| Compound | Space group | Case | Method | Remark | Result | lab value |
|---|---|---|---|---|---|---|
| orthorhombic CaHfS3 | Pnma | holes | r2SCAN + spin-orbit coupling | - | peak τ-scaled power factor σS²/τ at 600 K 24 ×10¹⁰ W/(m K² s); peak τ-scaled power factor σS²/τ at 900 K 38 ×10¹⁰ W/(m K² s) | - |
| monoclinic AgGeSiP3 | Cm | - | r²SCAN | - | rms atomic displacement of silver per Cartesian direction at 0 K 0.046 angstrom; rms atomic displacement of germanium per Cartesian direction at 0 K 0.041 angstrom; rms atomic displacement of silicon per Cartesian direction at 0 K 0.049 angstrom; rms atomic displacement of phosphorus per Cartesian direction at 0 K 0.049 angstrom | - |
| NbP (001)/CoGe (110) interface | - | - | r2SCAN+rVV10 | the work of separation and contact potential missed their lab checks | W_sep 2.86 J m-2; shortest distance across the interface 2.10 angstrom; work function difference (film minus the substrate) -0.30 eV | - |
| glassy Si–O (33.3 at.% Si and 66.7 at.% O) | - | Cu incorporated on the Si site, site-averaged, EF at VBM, μ from fcc Cu and elemental Si | r²SCAN | the same calculation in HSE06 failed its lab check; a learned potential made the glass | formation energy for q = 0 10.24 eV; formation energy for q = -1 11.90 eV; formation energy for q = -2 16.27 eV | - |
| rhombohedral BaPt2Au | R-3m | 197Au Mössbauer spectrum | r²SCAN | - | quadrupole splitting ΔEQ of Au 4.09 mm/s; electric field gradient Vzz at Au 38.6 ×10²¹ V/m²; (Vxx − Vyy)/Vzz at the Au site 0.00 | - |
| rhombohedral BaSc3(BO3)4 | R32 | - | r²SCAN | - | volume per atom 11.6 Å3/atom | - |
| triclinic K4PdP2S8 | P-1 | - | r2SCAN + spin-orbit coupling | - | Seebeck coeff. (intrinsic, 2nd most conductive direction, 900 K) -117 uV/K | - |
| Ca2BiF | P21/c | F vacancy | DD-RSH-CAM | - | charge-state transition level (+1/0) referenced to the VBM 0.73 eV; charge-state transition level (+1/0) under the CBM 1.02 eV; charge-state transition level (0/−1) referenced to the VBM 1.70 eV; charge-state transition level (0/−1) under the CBM 0.05 eV | - |
| rhombohedral LaPdAuZn | R3m | 197Au Mössbauer spectrum | r²SCAN | - | quadrupole splitting ΔEQ of Au 2.21 mm/s; electric field gradient Vzz at Au 20.9 ×10²¹ V/m²; (Vxx − Vyy)/Vzz at the Au site 0.00 | - |
| orthorhombic LaYPtCu | Amm2 | - | r²SCAN | - | electric field gradient Vzz at Pt -27.9 ×10²¹ V/m²; (Vxx − Vyy)/Vzz at the Pt site 0.21 | - |
| K2Cr3As3 | Amm2 | - | r²SCAN | - | ΘCW -353 K | - |
| monoclinic Cu2Ga2Te3Se | C2 | - | GW (G0W0 from r2SCAN) | - | calculated smallest direct band-gap energy Eg,dir 1.35 eV; calculated Eg (with SOC) 1.22 eV; calculated smallest same-k valence-to-conduction gap with SOC 1.22 eV | - |
| α-GeTe | - | - | rVV10 | - | incompressibility 34 GPa | bulk modulus 49.9 GPa |
| tetragonal SrCa2PN | P4/mmm | holes | HSE06 + spin-orbit coupling | - | S (600 K, doping 1e+18 cm⁻³) 492 uV/K; S (600 K, doping 1e+19 cm⁻³) 301 uV/K; S (600 K, doping 1e+20 cm⁻³) 155 uV/K; S (600 K, doping 1e+21 cm⁻³) 62 uV/K | - |
| tetragonal Rb2MgCrF6 | I4/mmm | - | r2SCAN+U | - | conduction-band effective mass 4.50 m_e | - |
| monoclinic Ca2CoSn2 | C2/m | - | r²SCAN | - | average QTAIM charge of Ca 1.36 e; average QTAIM charge of Co -0.41 e; average QTAIM charge of Sn -1.16 e | - |